Simulation summary

[RPBE] regular Si-Si bond site in the near-interface region of SiO2 on (001)-oriented Si0.75Ge0.25 pseudomorphically strained to Si, 1.6 Å into the Si0.75Ge0.25 from interface 1, total charge 0, reaction: Si-Si + H2S → Si-SH + H-Si (remark: one path at one site in one model; an end point may not be fully relaxed; more than one step, with one saddle converged; the reactants have a lower arrangement; not checked against measurements): E_a,fwd = 2.00 eV
[optB88-vdW//rev-vdW-DF2] elementary step cyclo[CH(SiI2)CHCHCHCH]* → cyclo[CH(SiI)CHCHCHCH]* + I* on the Si/Ti-terminated Ti5Si3(0001) surface (remark: the same calculation in rev-vdW-DF2 missed its lab check; the surface itself rearranges; the program warned about an electronic state): activation barrier relative to the adsorbed reactant = 0.57 eV
[rev-vdW-DF2] the reaction Pt(CH3)3Cp(g) + 16 N2O(g) → Pt(s) + 8 CO2(g) + 7 H2(g) + 16 N2(g) (remark: this method missed its lab check, putting depositions too far uphill): reaction energy from total electronic energies = -36.71 eV, Gibbs free energy of reaction at 200 °C and 1 bar partial pressure of each gas = -47.50 eV, Gibbs free energy of reaction at 300 °C and 1 bar partial pressure of each gas = -49.36 eV, Gibbs free energy of reaction at 400 °C and 1 bar partial pressure of each gas = -51.26 eV
[rev-vdW-DF2] transition state for B diffusion into the stepped Rh(211) surface, 1.4 B atoms/nm², between its most stable site up to 2.15 Å deep and that 2.15 to 4.3 Å deep: B local-mode frequency, lower of two normal to the migration path, host frozen = 434 1/cm, higher of the two B vibrational frequencies perpendicular to the path (host atoms fixed) = 829 1/cm
[r²SCAN+rVV10] free-standing (001) slab of tetragonal (P42/nmc) Hf0.5Zr0.5O2 with 8 cation layers, indexed on a 3.6 × 3.6 × 5.2 Å cell, Hf and Zr in alternate planes, with 2 × (O replaced by 2 F) on each face per 26 Å² cell (remark: not checked against measurements; it may have no barrier to the lower form; only metastable): average bond length in cation layer 1 from the surface with the higher vacuum level = 2.084 Å, average bond length in cation layer 2 from the surface with the higher vacuum level = 2.154 Å, average bond length in cation layer 3 from the surface with the higher vacuum level = 2.161 Å, average bond length in cation layer 4 from the surface with the higher vacuum level = 2.160 Å, average bond length in cation layer 5 from the surface with the higher vacuum level = 2.160 Å, average bond length in cation layer 6 from the surface with the higher vacuum level = 2.161 Å
[rev-vdW-DF2] pristine Al(111), ordered monolayer of the alkyne C20H38 (R-C≡CH → RCC* + ½ H2, R = octadecyl), 3.63 molecules per nm², 1 per cell (remark: not checked against measurements; a thicker slab binds a little more weakly): energy of reaction per attached molecule starting from the unfunctionalised substrate and the gas (negative if downhill) = -2.00 eV, energy change per unit area on reaction of the gas with the uncoated surface (negative if energy is released) = -7.3 eV/nm²
[optB88-vdW//rev-vdW-DF2] *Si2H6 → *SiH3SiH2 + *H on Ru(0001) predosed with fluorine to 11.8 atoms nm⁻², 1.02 nm² cell (remark: the same calculation in rev-vdW-DF2 missed its lab check on clean surfaces' barriers; an adsorbed state may be short-lived; the barrier may be too high, as the path starts above the reactants' lowest state; an earlier saddle may be higher): activation energy of the reverse reaction from the separately adsorbed products = 0.80 eV
[r2SCAN] polar Pca2₁ ZrO2 with cation-site fractions of 6.25% Sc and 3.12% W, stress-free, one quasi-random Zr29Sc2WO64 cell (remark: not checked against measurements): a lattice parameter = 5.282 Å, cell parameter b = 5.060 Å, c = 5.090 Å
[HSE06 ΔSCF on r²SCAN+rVV10 geometries] bare AlN(10-10), F atom (bonded to Al of the surface) of reacted F2 (split into 2 × F (on Al)), coverage 1.08 per nm² (remark: its lab check passed, but had no case like this; other products may be lower): F 1s core-level binding energy (CLBE, from the surface's pre-adsorption vacuum level, aligned to one measured peak) = 689.10 eV
[RPBE//rev-vdW-DF2] SiH3Cl(ads) → SiH2Cl(ads) + H(ads) on Si-terminated IrSi(011), axes b < a < c, at an F precoverage of 5.1 nm⁻², 1.57 nm² cell (remark: not checked against measurements; it may split as it lands): reaction energy relative to isolated adsorbed species, without coadsorbate interactions = -0.87 eV
[r²SCAN on HSE06 geometries] α-Al2O3, Mg_Al–Ga_Al center, charge +2, spin 3/2, about C1 symmetry, nucleus: Mg with 6 O at 1.89 to 2.22 Å, part of the defect, 3.25 Å from the atom with the most spin (remark: the isotropic part lacks core polarization): ²⁵Mg isotropic hyperfine coupling constant = -0.06 MHz, b(²⁵Mg) = (A∥ − a)/2 = -0.07 MHz
[r2SCAN] amorphous In-Ga-Zn oxide (In:Ga:Zn = 2:1:3), O atom (bonded to 2 In and 1 Ga at 1.90 to 2.10 Å), defect-free, quenched sample 6 (remark: such values missed their lab check; a learned potential made the glass): C_Q(¹⁷O) = 5.18 MHz, asymmetry parameter η of the electric field gradient tensor = 0.71